DFT results

HfZrO4 (space group P-4m2) | r²SCAN | ⟨q_Bader⟩(Hf): 2.74 e | ⟨q_Bader⟩(Zr): 2.70 e | ⟨q_Bader⟩(O): -1.36 e
CrWMoO6 (space group P-31c) | r²SCAN+U | ⟨q_Bader⟩(Cr): 1.87 e | ⟨q_Bader⟩(W): 3.18 e | ⟨q_Bader⟩(Mo): 2.12 e | ⟨q_Bader⟩(O): -1.20 e
CaEu(CN2)Cl2 (space group Cm) | r²SCAN | ⟨q_Bader⟩(Ca): 1.62 e | ⟨q_Bader⟩(Eu): 1.60 e | ⟨q_Bader⟩(C): 1.73 e | ⟨q_Bader⟩(N): -1.66 e | ⟨q_Bader⟩(Cl): -0.82 e
TaNb2 (space group I4/mmm) | r²SCAN | ⟨q_Bader⟩(Ta): -0.12 e | ⟨q_Bader⟩(Nb): 0.06 e
BaZnAm2S5 (space group I4/mcm) | r²SCAN | ⟨q_Bader⟩(Ba): 1.52 e | ⟨q_Bader⟩(Zn): 0.93 e | ⟨q_Bader⟩(Am): 1.74 e | ⟨q_Bader⟩(S): -1.19 e
SrAg2Zn2 (space group P4/nmm) | r²SCAN | ⟨q_Bader⟩(Sr): 1.42 e | ⟨q_Bader⟩(Ag): -0.67 e | ⟨q_Bader⟩(Zn): -0.04 e
NaRa2NpO6 (space group Fm-3m) | r²SCAN | ⟨q_Bader⟩(Na): 0.87 e | ⟨q_Bader⟩(Ra): 1.66 e | ⟨q_Bader⟩(Np): 2.84 e | ⟨q_Bader⟩(O): -1.17 e
Ba2HgWO6 (space group C2/m) | r²SCAN | ⟨q_Bader⟩(Ba): 1.62 e | ⟨q_Bader⟩(Hg): 1.10 e | ⟨q_Bader⟩(W): 3.10 e | ⟨q_Bader⟩(O): -1.24 e